We ran r2SCAN meta-GGA on Zr3TaC4 [R-3m, rhombohedral] and found that its charge-current spin polarization Pj (majority spin positive) is 0.00 %, its smallest principal value of the plasma frequency tensor is 4.57 eV, its intraband plasma frequency maximised over crystal directions is 4.81 eV, its ρ × λ is 15.6 10⁻¹⁶ Ω m², its ρ0λ along the optimal transport axis is 14.9 10⁻¹⁶ Ω m² and its product of bulk resistivity and mean free path along the least favourable axis is 17.0 10⁻¹⁶ Ω m².